Formula & Symmetry & Theory & Remark & Result \\
\hline
BaLaAl$_{2}$Ge$_{2}$ & P-3m1 & PET-OMAD-S (machine-learned potential) & - & lowest Γ-point phonon frequency excluding acoustic modes (imaginary reported as negative) 76.26 cm⁻¹ \\
Cd3Hg2S2Te3 & R3m & PET-OMat-S (machine-learned potential) & - & lowest Γ-point phonon frequency excluding acoustic modes (imaginary reported as negative) 15.89 cm⁻¹ \\
Zr$_{3}$Ti$_{3}$SiAs$_{2}$ & P-62m & MACE-MPA-0 (machine-learned potential) & - & lowest Γ-point phonon frequency excluding acoustic modes (imaginary reported as negative) 122.5 cm⁻¹ \\
TaMo$_{3}$CN & Imm2 & MACE-MPA-0 (machine-learned potential) & - & lowest Γ-point phonon frequency excluding acoustic modes (imaginary reported as negative) 72.73 cm⁻¹ \\
Ti$_{2}$Pd$_{2}$GaSb & I-42d & SevenNet-0 (machine-learned potential) & - & lowest Γ-point phonon frequency excluding acoustic modes (imaginary reported as negative) 59.51 cm⁻¹ \\
KClF$_{6}$ & R-3 & PBEsol & - & lowest Γ-point phonon frequency excluding acoustic modes (imaginary reported as negative) 50.92 cm⁻¹; mean clamped-ion dielectric constant 2.502; n$_{∞}$ (orientational average) 1.582; birefringence Δn (n$_{e}$ − n$_{o}$) 0.039 \\
YZr$_{2}$Ga & Cmcm & PET-OMAD-S (machine-learned potential) & - & lowest Γ-point phonon frequency excluding acoustic modes (imaginary reported as negative) 60.53 cm⁻¹ \\
RhCu3Al6 & P3m1 & PET-MAD-S 1.6 (machine-learned potential) & - & lowest Γ-point phonon frequency excluding acoustic modes (imaginary reported as negative) 90.88 cm⁻¹ \\
YScSb$_{2}$ & P-3m1 & PBEsol & - & lowest Γ-point phonon frequency excluding acoustic modes (imaginary reported as negative) 107.9 cm⁻¹ \\
BaCaPb & P4/nmm & SevenNet-0 (machine-learned potential) & doubtful: it relaxed to a cell whose proportions differ from the given one's by over 8% & lowest Γ-point phonon frequency excluding acoustic modes (imaginary reported as negative) 39.37 cm⁻¹ \\
MgRh$_{3}$In$_{2}$ & P-3m1 & PBEsol & - & lowest Γ-point phonon frequency excluding acoustic modes (imaginary reported as negative) 116.4 cm⁻¹ \\
Ca$_{6}$Mg$_{2}$N & Fm-3m & PBEsol & - & lowest Γ-point phonon frequency excluding acoustic modes (imaginary reported as negative) 49.67 cm⁻¹ \\
CaRuCoSi2 & I-4m2 & PBEsol & - & lowest Γ-point phonon frequency excluding acoustic modes (imaginary reported as negative) 189.3 cm⁻¹ \\
CdZn$_{4}$O$_{5}$ & I-4 & PBEsol & - & lowest Γ-point phonon frequency excluding acoustic modes (imaginary reported as negative) 102.0 cm⁻¹ \\
Bi$_{2}$SeO$_{6}$ & Ccce & SevenNet-0 (machine-learned potential) & - & lowest Γ-point phonon frequency excluding acoustic modes (imaginary reported as negative) 38.34 cm⁻¹ \\
Pb$_{3}$CdSeTe$_{3}$ & Cm & PBEsol & - & lowest Γ-point phonon frequency excluding acoustic modes (imaginary reported as negative) 33.76 cm⁻¹ \\